Computed values

monoclinic Mg2CdTe3 (space group Cc), tellurium-on-cadmium antisite (TeCd); r2SCAN+rVV10 with HSE06 band edges; number of unpaired electrons in the +2 charge state 0.00; number of unpaired electrons in the +1 charge state 1; number of unpaired electrons in the 0 charge state 0.00; number of unpaired electrons in the -1 charge state 1; number of unpaired electrons in the -2 charge state 0.00